DFT results

Formula	Space group	Method	Density of states within about 0.4 eV of the Fermi energy [states/eV per atom]
Sn$_{2}$NiIr$_{7}$Ge$_{2}$	Cm, monoclinic	N12	0.684
Nb5Ge2Sb	Fmmm	HSEsol	0.434